Formula	Space group	Case	Method	Work function Φ [eV]
monoclinic vanadium molybdenum carbide V<sub>2</sub>Mo<sub>2</sub>C<sub>3</sub>	C2/m, No. 12	(3 1 -1) facet	r²SCAN	4.21